Compound & Case & Functional & Remark & Lowest-formation-energy charge state at the VBM of monoclinic HfO2 [e] & Defect charge state favoured when the Fermi level sits at the conduction-band minimum of m-HfO2 [e] \\
\hline
O atom in an interstitial position near the boundary between monoclinic HfO2(001) and amorphous SiO2 & d = 5.2 Å into a-SiO2 (interface 2), coordination 1 O + 2 Si for charge +1 and 2 Si for charge -2 & TASK & one site in one model; shallow levels aren't counted; the defect moves or rebonds away from this site & 0.00 & -2 \\